Relaxed structures from a DFT study of the aqueous cleavage of the Al-N bond of AlCl2(H2O)-NH2 (a cluster model of AlN) by H3PO4; 3 further explicit waters

They can include metastable forms and fragments. Learned potentials proposed many of the starting structures.

The reactants' complex (1 Al, 2 Cl, 13 H, 1 N, 8 O and 1 P atoms, singlet), relaxed in B3LYP-D4 in a continuum of water:
26
pbc="F F F"
O -0.173 1.324 0.536
Al 0.008 1.175 -1.39
Cl -1.911 2.455 -1.628
Cl 0.393 0.824 -3.634
N 1.108 2.856 -1.417
O -0.083 -3.179 1.226
P 0.656 -1.879 1.808
O 1.191 -2.305 3.257
O -0.338 -0.776 2.063
O 1.789 -1.599 0.871
O -2.652 -0.929 0.632
O -1.001 -0.474 -1.329
O 1.638 0.187 -0.982
H -0.207 0.505 1.131
H -0.91 1.895 0.809
H 1.014 3.397 -0.551
H 2.108 2.665 -1.531
H 0.839 3.482 -2.18
H 1.884 -2.987 3.246
H -1.366 -0.782 -2.173
H -3.222 -0.17 0.833
H -1.929 -0.9 1.305
H -0.876 -3.45 1.72
H -1.703 -0.623 -0.615
H 1.669 -0.516 -0.248
H 2.075 -0.198 -1.758

The products' complex (1 Al, 2 Cl, 13 H, 1 N, 8 O and 1 P atoms, singlet), relaxed in B3LYP-D4 in a continuum of water:
26
pbc="F F F"
O -1.954 2.818 -1.01
Al -2.483 1.159 -1.077
Cl -4.555 0.912 -0.496
Cl -2.219 0.305 -3.069
N 2.644 -2.082 1.966
O 0.967 0.607 -0.333
P -0.111 0.137 0.717
O -0.002 1.173 1.883
O -1.501 0.243 0.059
O 0.144 -1.245 1.237
O 0.471 -3.063 -0.841
O 0.857 -0.886 -2.455
O -0.682 3.551 1.21
H -2.419 3.491 -1.526
H 3.295 -1.29 2.029
H -0.246 2.143 1.64
H 2.611 -2.562 2.873
H 0.969 0.06 -1.194
H 1.68 -1.734 1.703
H 0.088 4.088 0.967
H 2.982 -2.737 1.251
H 0.282 -2.503 -0.053
H 0.693 -1.748 -1.993
H -0.004 -0.644 -2.841
H -1.162 3.367 0.353
H -0.345 -3.562 -0.999

An intermediate (1 Al, 2 Cl, 13 H, 1 N, 8 O and 1 P atoms, singlet), relaxed in B3LYP-D4 in a continuum of water:
26
pbc="F F F"
O -0.879 1.184 1.94
Al -0.487 -0.52 1.11
Cl -1.134 -1.657 3.011
Cl 1.767 -0.409 1.896
N -2.401 -0.583 0.467
O -0.046 0.31 -0.47
P 0.91 1.078 -1.367
O 2.331 1.11 -0.645
O 1.126 0.241 -2.695
O 0.484 2.457 -1.742
O -0.733 3.385 0.534
O -0.142 -2.228 0.237
O 1.484 -2.309 -1.909
H -0.779 2.039 1.404
H -0.532 1.353 2.83
H -2.698 -1.531 0.225
H -3.061 -0.245 1.172
H -2.542 -0.01 -0.37
H 2.327 0.611 0.217
H 1.298 -0.724 -2.511
H -0.167 4.056 0.945
H -0.289 3.157 -0.323
H 0.044 -2.993 0.803
H 0.476 -2.27 -0.544
H 2.408 -2.497 -1.674
H 1.235 -3.004 -2.541

An intermediate (1 Al, 2 Cl, 13 H, 1 N, 8 O and 1 P atoms, singlet), relaxed in B3LYP-D4 in a continuum of water:
26
pbc="F F F"
O 1.345 -0.741 1.383
Al -0.533 -0.968 1.053
Cl -0.697 -2.643 2.588
Cl -1.111 0.711 2.541
N -2.438 -1.126 0.469
O -0.419 -0.894 -2.46
P -0.109 0.499 -2.004
O -0.297 0.479 -0.375
O -1.224 1.529 -2.506
O 1.213 1.12 -2.304
O 2.924 0.492 -0.271
O -0.081 -2.254 -0.33
O 0.47 2.69 0.667
H 1.633 -0.557 2.29
H 1.951 -0.222 0.749
H -3.072 -1.197 1.269
H -2.609 -1.954 -0.11
H -2.75 -0.317 -0.078
H 0.013 1.371 0.038
H -2.137 1.202 -2.43
H 2.373 0.785 -1.041
H 3.301 1.304 0.102
H -0.164 -1.876 -1.267
H 0.791 -2.674 -0.259
H 1.44 2.711 0.698
H 0.188 2.527 1.587
